{"formula": "Cr2VTe4", "sg": "C2/m", "xc": "r²SCAN", "remark": "metallic, and in good metals electrons carry most of the heat", "electronic thermal conductivity at 300 K from the Wiedemann–Franz law (PBEsol) [W/mK]": 4.9, "Pugh's ductility index (B/G)": 1.62, "vl [km s⁻¹]": 3.89, "transverse acoustic velocity [km s⁻¹]": 2.26, "mean acoustic wave velocity [km s⁻¹]": 2.51, "ΘD [K]": 255, "minimum lattice contribution to the thermal conductivity [W/mK]": 0.55}
{"formula": "ZrW2B4", "sg": "Immm", "xc": "r²SCAN", "calculated bandgap [eV]": 0.0}